DFT results

ordered MnSe₀.₅Te₀.₅ in P-6m2, keeping the Mn₂STe lattice / HSE06 / magnetic moment: 0.00 μB per atom
CrFe₄B₂Si in I4/mcm / r2SCAN / magnetic moment: 1.10 μB per atom
RhCo in R-3m / PBEsol / magnetic moment: 1.12 μB per atom
CuCo in P-6m2, keeping the RhCo lattice / PBEsol / magnetic moment: 0.88 μB per atom
WVS₂Se₂ in P-6m2 / PBE+D3(BJ) / magnetic moment: 0.12 μB per atom
H2MnFeO4 in Pmc21 / WC / magnetic moment: 0.12 μB per atom
LaFeAl₂O₆ in I-42m / WC (remark: not the ground state) / magnetic moment: 0.50 μB per atom
BaMg₂V₂O₈ in R-3 / PBE+U / magnetic moment: 0.00 μB per atom
Nd₂HgGeO₆ in P4/mmm, keeping the Nd₂HgSiO₆ lattice / PBEsol / magnetic moment: 0.68 μB per atom
EuTlSSe in R3m / r2SCAN / magnetic moment: 1.53 μB per atom
Co₅Ni₂SiGe₃ in P-6m2, external pressure of 6 GPa / r2SCAN / magnetic moment: 0.37 μB per atom
CrTi6C4Si in P-6m2 / PBE / magnetic moment: 0.17 μB per atom
Tl₄MnF₇ in I-4m2 / r2SCAN / magnetic moment: 0.00 μB per atom
V₂O₃ in Pnma, keeping the Ti₂O₃ lattice / PBE / magnetic moment: 0.69 μB per atom
MnFeNi6 in P4/mmm, -0.5% biaxial strain in the (001) plane / PBEsol / magnetic moment: 1.22 μB per atom
La₃Ni₅HfO₁₄ in P321 / PBE+U / magnetic moment: 0.13 μB per atom